Computed values

hydroxyl-covered wurtzite ZnO(0001) (bridging OH coverage 5.6 nm⁻²), reaction [C4H9S]* + Ru(EtCp)2 → EtCp* + [C4H9S]Ru(EtCp) (Ru(EtCp)2 = bis(ethylcyclopentadienyl)ruthenium) at a full inhibitor layer of butanethiol (bound by BuSH + OH* → C4H9S* + H2O; 5.5 per nm²), less one molecule per cell,, 1.44 nm² periodic slab model by rev-vdW-DF2//r2SCAN+rVV10 (remark: not checked against measurements; from a constrained structure, not a true saddle; the polar slab has an unscreened field) -> ΔETS (vs. separated reactants) 5.26 eV, activation barrier from the adsorbed state 5.77 eV
O-precovered Mo(110) (θ = 0.5 ML, threefold hollows, 2×1 structure), reaction [C6H5N]H* + Ru(EtCp)2 → [C6H5N]Ru(EtCp)* + EtCpH (Ru(EtCp)2 = bis(ethylcyclopentadienyl)ruthenium) at a full inhibitor layer of aniline (bound by aniline → C6H6N* + ½ H2; 3.9 per nm²), 1.82 nm² periodic slab model by r2SCAN+rVV10 (remark: not checked against measurements; from a constrained structure, not a true saddle) -> ΔETS (vs. separated reactants) 5.28 eV, activation barrier from the adsorbed state 5.99 eV
a-SiO2 slab with 4.1 surface OH per nm², reaction O-H* + RuCpEt(CO)2 → O-Ru(C5H5)(CO)2* + C2H6 (RuCpEt(CO)2 = dicarbonyl(cyclopentadienyl)(ethyl)ruthenium) at a full inhibitor layer of acetic acid (bound by AcOH + OH* → C2H3O2* + H2O; 3.4 per nm²), less one molecule per cell,, 1.45 nm² periodic slab model by ωB97M-V//r2SCAN+rVV10 (remark: not checked against measurements; one patch of a glass that a learned potential made; the slab has a lower form) -> ΔETS (vs. separated reactants) 0.87 eV, activation barrier from the adsorbed state 1.67 eV, ΔETS = ETS(with inhibitor) − ETS(without inhibitor), best site on each surface 0.81 eV, ΔE, separated reactants → adsorbed products -0.88 eV, reaction energy to the fully separated products, referenced to the separated reactants -0.53 eV
clean W(110), reaction MoCl5 → MoCl4* + Cl* at a full inhibitor layer of pinacolborane (bound by HBpin → BC6H12O2* + ½ H2; 2.7 per nm²), 1.48 nm² periodic slab model by rev-vdW-DF2//r2SCAN+rVV10 (remark: not checked against measurements; from a constrained structure, not a true saddle; its electronic state is in doubt; the inhibitors move aside, over an unknown barrier; the top may be a constrained point on the way into the layer) -> ΔETS (vs. separated reactants) -0.55 eV, ΔETS = ETS(with inhibitor) − ETS(without inhibitor), best site on each surface 5.58 eV
clean Cu(111), reaction HfCl4 → HfCl3* + Cl* at a full inhibitor layer of 1-hexene (bound by BuCHCH2 → C6H11* + ½ H2; 2.7 per nm²), 1.48 nm² periodic slab model by optB88-vdW//r2SCAN+rVV10 (remark: not checked against measurements; the inhibitors move aside, over an unknown barrier; the top may be a constrained point on the way into the layer) -> ΔETS (vs. separated reactants) -0.55 eV, ΔETS = ETS(with inhibitor) − ETS(without inhibitor), best site on each surface 0.15 eV
bare TiN(100), reaction [C6H6N]* + LaCp3 → C5H5* + [C6H6N]La(C5H5)2 (LaCp3 = tris(cyclopentadienyl)lanthanum) at a full inhibitor layer of aniline (bound by aniline → C6H6N* + ½ H2; 4.5 per nm²), 1.78 nm² cell by r2SCAN+rVV10 (remark: not checked against measurements; an inhibitor lifts off the surface, over an unknown barrier; from a constrained structure, not a true saddle; its electronic state is in doubt) -> ΔETS (vs. separated reactants) 2.30 eV, activation barrier from the adsorbed state 3.12 eV
hydroxylated hexagonal La2O3(0001), with 10.0 OH per nm², reaction MoCl5 → MoCl4* + Cl*, 1.20 nm² cell by optB88-vdW//r2SCAN+rVV10 (remark: r2SCAN+rVV10 missed its lab check on barriers; a higher saddle may lie on the way; a lower path may exist; other bonds change too; the slab has a lower form; the surface has many forms, and lower ones may exist) -> ΔETS (vs. separated reactants) -3.89 eV
clean Rh(111), reaction [C4H9S]* + HfCl4 → Cl* + [C4H9S]HfCl3 at a full inhibitor layer of butanethiol (bound by BuSH → C4H9S* + ½ H2; 7.0 per nm²), less one molecule per cell,, 0.99 nm² periodic slab model by r2SCAN+rVV10 (remark: not checked against measurements; a higher saddle may lie on the way; from a constrained structure, not a true saddle; r2SCAN+rVV10's magnetism here may be an artefact; the reference layer relaxed to a lower form) -> ΔETS (vs. separated reactants) 2.24 eV, activation barrier from the adsorbed state 2.62 eV